DFT results

* MoPt<sub>5</sub> (P-62m): PET-OMAD-S (machine-learned potential) lowest optical phonon at the zone centre (negative if imaginary) 75.08 cm⁻¹
* WGe2 (I4/mmm), +1% uniaxial strain along [110], other dimensions held: r²SCAN lowest optical phonon at the zone centre (negative if imaginary) 157.4 cm⁻¹
* Fr<sub>3</sub>CsBr<sub>4</sub>Cl<sub>4</sub> (Amm2): PET-MAD-S 1.6 (machine-learned potential) lowest optical phonon at the zone centre (negative if imaginary) 26.41 cm⁻¹
* Al<sub>3</sub>InAs<sub>4</sub> (P-43m), external pressure of 1.5 GPa: BLYP lowest optical phonon at the zone centre (negative if imaginary) 73.89 cm⁻¹, birefringence (extraordinary less ordinary index) 0.000
* Sn<sub>3</sub>As<sub>2</sub>SeS<sub>5</sub> (P1), +0.5% equibiaxial strain in (010): PET-OMAD-S (machine-learned potential) lowest optical phonon at the zone centre (negative if imaginary) 44.40 cm⁻¹
* WMoRh<sub>2</sub> (I4/mmm): PET-OMAD-S (machine-learned potential) lowest optical phonon at the zone centre (negative if imaginary) 132.2 cm⁻¹
* chalcopyrite CuGaS<sub>2</sub>, +1.5% equibiaxial strain in (001): HSE lowest optical phonon at the zone centre (negative if imaginary) 78.56 cm⁻¹
* NbMn<sub>4</sub>Cd (F-43m): GGA-PBEsol lowest optical phonon at the zone centre (negative if imaginary) 126.2 cm⁻¹
* TiCoCuGa (F-43m), at 4 GPa: GGA-PBEsol lowest optical phonon at the zone centre (negative if imaginary) 136.7 cm⁻¹
* KSrRhH<sub>6</sub> (F-43m), +3% biaxial strain parallel to (110), zero out-of-plane strain: GGA-PBEsol lowest optical phonon at the zone centre (negative if imaginary) 102.0 cm⁻¹, mean electronic relative permittivity 3.624, long-wavelength refractive index (mean over directions) 1.904
* Zr<sub>2</sub>TiAl (Fm-3m): r²SCAN (remark: doubtful) lowest optical phonon at the zone centre (negative if imaginary) 172.3 cm⁻¹
* InGa<sub>3</sub>AlN<sub>5</sub> (R3m): PET-OMat-S (machine-learned potential) lowest optical phonon at the zone centre (negative if imaginary) 71.07 cm⁻¹
* Cd<sub>2</sub>SnSiBi<sub>4</sub> (I-4): r²SCAN lowest optical phonon at the zone centre (negative if imaginary) 16.53 cm⁻¹
* rhombohedral ZnIn<sub>2</sub>S<sub>4</sub>, +1.5% equibiaxial strain in (0001): LDA lowest optical phonon at the zone centre (negative if imaginary) 34.48 cm⁻¹
* Ca<sub>2</sub>PdNiZn (Imm2), external pressure of 10 GPa: GGA-PBEsol lowest optical phonon at the zone centre (negative if imaginary) 109.5 cm⁻¹
* LaCu<sub>2</sub>Ga<sub>3</sub> (P6/mmm): LDA lowest optical phonon at the zone centre (negative if imaginary) 77.91 cm⁻¹